Calculated properties

Q: What does PBEsol give for the (001) surface of Ti5Ru6As [Immm] (6.4 Å film)?
A: The work function is 4.71 eV.

Task: estimate the r2SCAN+SOC result for Ag replacing Pt (Ag_{Pt}) in Al2PtIrMg4 [#187] (1 out of 4).
Answer: density of states within about 0.4 eV of the Fermi level 0.379 states/eV per atom